Within r²SCAN, an In atom (bonded to 5 O; to 6 O without the defect; 2.43 Å from the defect) at an O vacancy holding two H (charge 0; as two H on metals; the missing O was bonded to 3 In and 1 Ga; nearest metals Ga at 1.9 Å, In at 2.3 Å, In at 2.4 Å, In at 2.8 Å and In at 3.6 Å) in low-density amorphous InGaZnO₄ (5.53 g/cm³) (remark: not checked against measurements; a learned potential made the glass; includes a lasting rearrangement of the glass; with the core hole its sign may differ) is found to have an In 1s binding energy shift in the initial-state approximation, relative to the In mean in the pristine film of 0.08 eV and an initial-state contribution to the In 1s binding energy shift, referenced to the same atom with no defect present of 0.11 eV.